Simulation summary

Compound & Symmetry & System & Theory & Result \\
\hline
monoclinic CsKH$_2$S$_2$ & Pm, no. 6 & - & DFT (r2SCAN) & lattice parameter a 4.553 Å; b lattice parameter 5.332 Å; unit-cell parameter c 7.008 Å; D$_{calc}$ 2.377 g cm⁻³; mean NN distance 1.920 Å; conventional-cell β 102.1 ° \\
orthorhombic Ga$_2$AlN$_2$P & Imm2, no. 44 & - & hybrid DFT (HSE06) & lattice parameter a 3.386 Å; b lattice parameter 10.13 Å; unit-cell parameter c 4.790 Å; D$_{calc}$ 4.557 g cm⁻³; mean NN distance 1.988 Å; minimum first-shell coordination distance d$_{min}$ of Ga 1.964 Å \\
rhombohedral Ba$_2$PdCuAl$_6$ & R$\bar{3}$m, no. 166 & - & DFT (r2SCAN) & lattice parameter a 6.631 Å; unit-cell parameter c 17.93 Å; D$_{calc}$ 4.425 g cm⁻³; mean NN distance 2.707 Å \\
monoclinic InAl$_3$AsSb$_3$ & Cm, no. 8 & at p = 1 GPa & hybrid DFT (HSE06) & lattice parameter a 14.29 Å; b lattice parameter 4.314 Å; unit-cell parameter c 7.484 Å; D$_{calc}$ 4.650 g cm⁻³; mean NN distance 2.584 Å; minimum first-shell coordination distance d$_{min}$ of As 2.470 Å \\
orthorhombic Au$_3$Ag & Pmm2, no. 25 & at p = 3 GPa & DFT (r2SCAN) & lattice parameter a 2.892 Å; b lattice parameter 4.774 Å; unit-cell parameter c 4.966 Å; D$_{calc}$ 16.92 g cm⁻³; mean NN distance 2.870 Å; minimum first-shell coordination distance d$_{min}$ of Au 2.868 Å \\
GeSH2 & Cm & - & r2SCAN+rVV10 & lattice parameter a 5.948 Å; b lattice parameter 3.433 Å; D$_{calc}$ 2.356 g cm⁻³; mean NN distance 1.572 Å; conventional-cell β 106.2 ° \\
monoclinic Ba$_2$HgO$_2$Br$_2$ & C2/m, no. 12 & - & DFT (r2SCAN) & lattice parameter a 12.17 Å; b lattice parameter 4.293 Å; unit-cell parameter c 8.391 Å; D$_{calc}$ 5.947 g cm⁻³; mean NN distance 2.574 Å; conventional-cell β 121.8 ° \\
rhombohedral CuSiAsS & R3m, no. 160 & - & DFT (r2SCAN) & lattice parameter a 3.774 Å; unit-cell parameter c 18.50 Å; D$_{calc}$ 4.336 g cm⁻³; mean NN distance 2.219 Å \\
tetragonal MgBe$_2$ZnSe$_4$ & P$\bar{4}$2m, no. 111 & - & DFT (r2SCAN) & lattice parameter a 5.435 Å; unit-cell parameter c 5.599 Å; D$_{calc}$ 4.253 g cm⁻³; mean NN distance 2.331 Å; mean bond length at the Se site for 4-fold coordination 2.382 Å \\
rhombohedral MgZn$_4$Se$_2$Te$_3$ & R3m, no. 160 & uniaxial strain ε = +1% along [1$\bar{1}$00] & hybrid DFT (HSE06) & lattice parameter a 4.283 Å; unit-cell parameter c 52.43 Å; D$_{calc}$ 4.977 g cm⁻³; mean NN distance 2.572 Å; minimum first-shell coordination distance d$_{min}$ of Mg 2.713 Å; largest Mg–ligand distance in the first coordination shell 2.794 Å \\
rhombohedral ScInN$_2$ & R$\bar{3}$m, no. 166 & under biaxial strain of +0.75% in the (0001) plane & DFT-PBEsol & lattice parameter a 3.259 Å; unit-cell parameter c 31.27 Å; D$_{calc}$ 6.503 g cm⁻³; mean NN distance 2.275 Å; minimum first-shell coordination distance d$_{min}$ of Sc 2.242 Å; largest Sc–ligand distance in the first coordination shell 2.275 Å \\
MgYAg2 & P4/mmm & - & DFT (r2SCAN) & lattice parameter a 3.466 Å; unit-cell parameter c 7.021 Å; D$_{calc}$ 6.476 g cm⁻³; mean NN distance 2.968 Å; mean bond length at the Ag site for 14-fold coordination 3.216 Å \\